Simulation summary

Calculations on planar-constrained hexagonal h-AlN with 16.7% of the cations replaced by Y (fully relaxed Al40Y8N48 supercell, one special quasi-random structure) with LDA (remark: not checked against measurements) yield an a of 3.383 angstrom and a c lattice parameter of 4.316 angstrom.

With transition-state theory on ωB97M(2)//PBE0-D3(BJ), we obtain for the gas-phase reaction SeHEt → SeH2 + C2H4 (remark: not checked against measurements) a decadic logarithm of k∞ in s⁻¹ at a temperature of 200 °C of -16.8, a decadic logarithm of k∞ in s⁻¹ at a temperature of 300 °C of -11.5 and a decadic logarithm of k∞ in s⁻¹ at a temperature of 400 °C of -7.8.

With ωB97M-V//ωB97X-D3(BJ), we obtain for the gas-phase dissociative ionization e⁻ + SiH2(OEt)2 → SiH(OEt)2 + H⁺ + 2 e⁻ (remark: not checked against measurements) a 0 K thermochemical limit for the reaction of 17.52 eV.

Calculations on B trapped at a vacancy of Al in RhAl [Pm-3m] (B next to 4 Rh and 1 Al) with r²SCAN yield a QTAIM atomic charge q(B) of 0.03 e and a B Bader volume of 8.7 Å³.